Relaxed structures from a DFT study of the reaction MoOCl4* → MoCl4* + O* on Si-terminated Mo3Si(110) precovered with 5.2 I per nm²

They can include metastable forms and reference structures, such as a clean host or a free molecule. Learned potentials proposed many of the starting structures, and made any amorphous part.

A slab (I7Mo48Si24), relaxed in rev-vdW-DF2 with the first 32 atoms held:
79
Lattice="11.9807 0 0 -3.9936 11.2955 0 0 0 25" pbc="T T F"
Si 5.99 0 6
Si 9.984 1.412 6
Si 1.997 2.824 6
Si 5.99 4.236 6
Si -1.997 5.648 6
Si 1.997 7.06 6
Si 5.99 8.472 6
Si -1.997 9.884 6
Mo 0.499 0.706 6.865
Mo 3.494 0.706 6.865
Mo -0.499 3.53 6.865
Mo 8.486 3.53 6.865
Mo 4.493 6.354 6.865
Mo 7.488 6.354 6.865
Mo 0.499 9.178 6.865
Mo 3.494 9.178 6.865
Mo 7.987 0.706 7.729
Mo 5.99 2.118 7.729
Mo 3.994 3.53 7.729
Mo 1.997 4.942 7.729
Mo 0 6.354 7.729
Mo -1.997 7.766 7.729
Mo 7.987 9.178 7.729
Mo 5.99 10.589 7.729
Mo 1.498 2.118 8.594
Mo 10.483 2.118 8.594
Mo 6.489 4.942 8.594
Mo 9.485 4.942 8.594
Mo 2.496 7.766 8.594
Mo 5.491 7.766 8.594
Mo -1.498 10.589 8.594
Mo 1.498 10.589 8.594
Si 3.983 1.398 9.443
Si 8.003 2.828 9.43
Si -0.004 4.241 9.434
Si 3.995 5.663 9.435
Si -0.001 8.471 9.434
Si 3.996 9.886 9.428
Si 8.001 7.071 9.462
Si 7.983 11.282 9.459
Mo 9.442 0.609 10.324
Mo 6.548 0.792 10.309
Mo 5.426 3.45 10.294
Mo 2.546 3.613 10.308
Mo 1.429 6.275 10.321
Mo -1.442 6.434 10.331
Mo -2.539 9.129 10.355
Mo 6.542 9.227 10.35
Mo 0.009 2.116 11.104
Mo 7.976 4.933 11.12
Mo 5.99 6.353 11.14
Mo 4.007 7.774 11.144
Mo 2 9.187 11.092
Mo 2.001 0.713 11.163
Mo 9.989 3.53 11.155
Mo -0.004 10.6 11.154
Mo 7.556 2.222 12.038
Mo 3.562 5.022 12.042
Mo 4.459 2.096 12.112
Mo 0.386 4.779 12.118
Mo 8.393 7.673 12.124
Mo -0.39 7.947 12.08
Mo 4.383 10.423 12.077
Mo 7.581 10.675 12.125
Si 5.969 0.06 12.679
Si 9.941 1.4 12.684
Si 2.041 2.85 12.713
Si 5.953 4.176 12.681
Si -1.941 5.672 12.701
Si 2.026 7.013 12.673
Si 6.003 8.47 12.865
Si -2.011 9.871 12.874
I 11.104 0.387 14.797
I 8.816 6.528 14.821
I 0.686 7.825 14.752
I 3.314 10.729 14.805
I 0.821 3.91 14.853
I 5.376 7.69 15.275
I -1.443 10.662 15.308
